MgAu3B (Amm2) was studied in MACE-MPA-0 (machine-learned potential), where its energy of formation equals 0.0 eV per atom.

TaPd (P4/nmm, tetragonal) was studied in GGA-PBEsol, where its energy of formation equals -0.4 eV per atom.

Within LDA, TaW2Nb (F-43m) is found to have an energy of formation of -0.1 eV per atom.

MgHg₃S₂Te₂ (Pm, monoclinic) was studied in r²SCAN, where its energy of formation equals -0.4 eV per atom.

Ag₂InO₄ (I4₁/a, tetragonal) was studied in SevenNet-0 (machine-learned potential), where its energy of formation equals -0.6 eV per atom.

Nb2W3Mo4 (P-3m1) was studied in HSE, where its energy of formation equals -0.1 eV per atom.

Si₄GeSn₃ (Amm2, orthorhombic) was studied in MACE-MPA-0 (machine-learned potential), where its energy of formation equals 0.1 eV per atom.

Sn₇C₃ (Imm2, orthorhombic) was studied in SG4, where its energy of formation equals 0.6 eV per atom.

Sr₄TeSe₃ (R3̄m, rhombohedral) was studied in r²SCAN+D4, where its energy of formation equals -2.3 eV per atom.

Ta4Rh3 (P6/mmm) was studied in PET-OMat-S (machine-learned potential), where its energy of formation equals -0.4 eV per atom.

Within GGA-PBEsol, In4P2AsSb (P3m1) is found to have an energy of formation of -0.1 eV per atom.

NbPd₂ (Immm, orthorhombic) was studied in HSE (remark: doubtful: it includes the strain energy of another functional's geometry), where its energy of formation equals -0.5 eV per atom.

AgPd₂Pt₅ (Amm2, orthorhombic) was studied in PET-OMAD-S (machine-learned potential), where its energy of formation equals 0.0 eV per atom.

Within MS-PBEl, Hg3Zn5S5Se3 (P3m1) (remark: doubtful: it includes the strain energy of another functional's geometry) is found to have an energy of formation of -0.4 eV per atom.

InAl4As3Sb2 (Imm2) was studied in LDA (remark: doubtful: it includes the strain energy of another functional's geometry), where its energy of formation equals -0.3 eV per atom.

Cd₈SeTe₇ (P4̄m2, tetragonal) was studied in r²SCAN+D3(BJ)-ATM, where its energy of formation equals -0.6 eV per atom.

Within GGA-PBEsol, SrRuCdH6 (R3m) is found to have an energy of formation of -0.3 eV per atom.

Zn₅CdTe₅Se (Cm, monoclinic) was studied in BLYP (remark: doubtful: it includes the strain energy of another functional's geometry), where its energy of formation equals -0.5 eV per atom.

Hf₂ZrNb₆Mo₃ (Cmmm, orthorhombic) was studied in HSE, where its energy of formation equals 0.0 eV per atom.

Within GGA-PBEsol, Mg₂B (R3̄m, rhombohedral) is found to have an energy of formation of -0.1 eV per atom.

Within SevenNet-l3i5 (machine-learned potential), MgRuO₄Cl (C2/m, monoclinic) is found to have an energy of formation of -1.2 eV per atom.

Within PET-OMat-S (machine-learned potential), Ti₄Pt₄Sn₃Si (Pmm2, orthorhombic) is found to have an energy of formation of -0.9 eV per atom.

Within MACE-MPA-0+D3(BJ) (machine-learned potential), Mg₂Zn₃Se₃TeS (Cm, monoclinic) is found to have an energy of formation of -0.8 eV per atom.

Y₆Pd₂LiHg₃ (I4mm, tetragonal) was studied in GGA-PBEsol, where its energy of formation equals -0.6 eV per atom.